Calculated properties

Task: estimate the GGA-PBEsol result for a Lu(Ba) center in monoclinic Ba2BiTaO6 (1 out of 6).
Answer: lattice constant a 10.45 Å, unit-cell edge length b 6.039 Å, c-axis lattice parameter 5.970 Å, mean dopant–neighbour distance over the 5 closest atoms 2.188 Å and relative change in mean atomic volume -0.096 %

Q: What does r2SCAN meta-GGA give for Pb substituting for Sn in Y2SnTe4 (P-1) (1 in 5)?
A: The energy of substitution is -0.59 eV.

Task: estimate the vdW-DF-C09 result for pyrophyllite dehydroxylate (Al2Si4O11).
Answer: calculated minimum vertical band gap 4.373 eV

Q: What does TM give for a neutral V vacancy in TiVO3 (R32) (40-atom cell) (remark: doubtful: the moment doesn't fit the electron count, so bands are partly filled on this k-mesh)?
A: The M_tot per cell is 2.291 Bohr magnetons and the maximum local spin moment is 1.848 Bohr magnetons.

Task: estimate the HISS result for the (001) face of Nb1 O4 V1 (#12) (film 18.7 angstroms in thickness) (remark: doubtful: this k-mesh is coarse for a metal).
Answer: electron affinity 2.93 eV

Task: estimate the HSE06 hybrid DFT result for the (10-10) face of Cr4 Mo3 V2 (#164) (film 7.3 angstroms in thickness).
Answer: calculated VBM–CBM gap 0.00 eV

Q: What does PBEsol+DMFT give for Co1 Cu1 Ni1 (#99)?
A: The maximum dynamically screened moment of a d shell in the paramagnetic state is 1.151 Bohr magnetons, the maximum short-time (τ = 0) d-shell moment is 1.683 Bohr magnetons and the quasiparticle mass enhancement is 2.802.

Q: What does r2SCAN meta-GGA give for As3 B1 Ga4 Sb2 (#8)?
A: The calculated max. energy gap near E_F is 0.566 eV and the calculated gap between the highest occupied and lowest unoccupied levels is 0.566 eV.

Task: estimate the PET-MAD-S 1.6 (machine-learned potential) result for a v(F)^0 center (site 1 of 3) in F6 In1 Pt1 (#2) (relative to the pure elements, supercell of 32 atoms).
Answer: formation energy E_f 2.20 eV

Q: What does HSE06 hybrid DFT give for In substituting for Mg in MgPt2Al (I4/mmm) (1 in 8)?
A: The density of states within about 0.4 eV of the Fermi energy is 0.242 states/eV per atom.

Task: estimate the vdW-DF result for a v(Li)^0 center (site 4 of 6) in lithium orthotantalate (#13) (relative to the pure elements, supercell of 48 atoms) (remark: doubtful: it includes the strain energy of another functional's geometry).
Answer: formation energy E_f 4.88 eV

Task: estimate the HISS result for the (100) face of Cu2 Ga1 Pt5 (#55) (film 10.7 angstroms in thickness).
Answer: calculated VBM–CBM gap 0.00 eV

Q: What does r2SCAN meta-GGA give for Ge1 Pt1 Sb1 (#14)?
A: The minimum distance between any two atoms is 2.495 Å.

Task: estimate the r2SCAN meta-GGA result for Co3 Nb1 Ti2 (#15).
Answer: density of states within about 0.4 eV of the Fermi energy 0.733 states/eV per atom

Q: What does BLYP give for a Lu(Ag) center in alpha′-Ag3In (#221) (1 out of 24) (remark: doubtful)?
A: The density of states within about 0.4 eV of the Fermi energy is 0.331 states/eV per atom.

Q: What does HSE06 hybrid DFT give for Be1 Cd1 Hg6 Se8 (#111)?
A: The calculated max. energy gap near E_F is 0.535 eV and the calculated gap between the highest occupied and lowest unoccupied levels is 0.535 eV.

Q: What does HSE06 hybrid DFT give for Co5 Fe2 Ni3 (#156)?
A: The density of states within about 0.4 eV of the Fermi energy is 0.385 states/eV per atom, the spin polarization ratio near the Fermi energy is -48.11 % and the maximum local spin moment is 3.038 Bohr magnetons.

Task: estimate the r2SCAN meta-GGA result for a v(As)^0 center (site 5 of 6) in Al7 As6 Sb1 (#160) (supercell size: 42 atoms) (remark: doubtful: the moment doesn't fit the electron count, so bands are partly filled on this k-mesh).
Answer: calculated gap between the highest occupied and lowest unoccupied levels 0.000 eV

Q: What does r2SCAN meta-GGA give for the (10-10) face of C2 N1 Ta1 Ti2 (#164) (film 5.3 angstroms in thickness)?
A: The surface energy σ is 3.62 J/m^2.

Q: What does optB88-vdW give for a P(S) center (site 2 of 3) in Pb8 S7 Se1 (#65) (1 out of 14) (remark: doubtful: it includes the strain energy of another functional's geometry)?
A: The energy of substitution is 2.07 eV.

Task: estimate the r2SCAN meta-GGA result for the (101) face of Al1 B2 Fe2 (#127) (film 8.8 angstroms in thickness).
Answer: density of states within about 0.2 eV of the Fermi energy 0.268 states/eV per atom, spin polarization ratio near the Fermi energy 42.00 % and maximum local spin moment 2.397 Bohr magnetons

Q: What does GGA-PBEsol give for the (001) surface of IrAg2Zn8 (Immm) (5.7 Å film)?
A: The density of states within about 0.2 eV of the Fermi energy is 0.333 states/eV per atom.

Q: What does GGA-PBEsol give for an Au(Zn) center in chalcopyrite zinc silicon arsenide (#122) (1 out of 16)?
A: The energy of substitution is 1.19 eV.

Task: estimate the r2SCAN+SOC result for a v(Sr)^0 center in Ga3 Pd1 Pt4 Sr2 (#115) (supercell size: 30 atoms).
Answer: density of states within about 0.4 eV of the Fermi energy 0.376 states/eV per atom

Q: What does r2SCAN meta-GGA give for Ga substituting for Ge (3-fold site) in Ca3Ag2Ge4 (C2/m) (1 in 12)?
A: The density of states within about 0.4 eV of the Fermi energy is 0.358 states/eV per atom.

Q: What does GGA-PBEsol give for IrCu (Fddd)?
A: The bulk modulus is 271 GPa.

Q: What does GGA-PBEsol give for Co1 Ru1 Sc2 (#123)?
A: The bulk modulus is 143 GPa.

Task: estimate the optB88-vdW result for Bi substituting for Sn (next to 6 S) in NbSnS3Se (P3m1) (1 in 6) (remark: doubtful: it includes the strain energy of another functional's geometry).
Answer: energy of substitution 1.37 eV

Q: What does PET-OMat-S (machine-learned potential) give for yttrium disulfide (#12) (remark: without LO-TO splitting)?
A: The highest Γ-point phonon frequency is 487 1/cm.

Task: estimate the MACE-MPA-0 (machine-learned potential) result for the (100) surface of Ti2TaW2Mo4 (C2/m) (19.1 Å film).
Answer: surface energy σ 3.03 J/m^2

Q: What does HSE06 hybrid DFT give for a Zn(Rh) center in B2 rhodium aluminide (#221) (1 out of 32)?
A: The density of states within about 0.4 eV of the Fermi energy is 0.205 states/eV per atom.

Q: What does rMGGAC give for the (010) face of anticotunnite lithium sulfide (film 9.4 angstroms in thickness)?
A: The electron affinity is 1.20 eV.